crystal  space group  method  mean linear thermal expansion at 300 K in the full quasi-harmonic approximation by HSE06 [10⁻⁶/K]
Bi2W3O10(TeO3)2  C2/c  fully quasi-harmonic phonons in HSE06 (with r2SCAN's k-mesh correction)  9.5
ordered AlSb0.25As0.75  P-43m  fully quasi-harmonic phonons in HSE06 (with r2SCAN's k-mesh correction)  4.4